Calculated properties

When Zn₆S₃Te₂Se (space group #157) is calculated with PBE, the average volume per atom is 24 Å³ per atom.
When Ca₂FeMoBi₄ (space group #115) (P = 6 GPa) is calculated with MACE-MPA-0 (machine-learned potential), the average volume per atom is 24 Å³ per atom.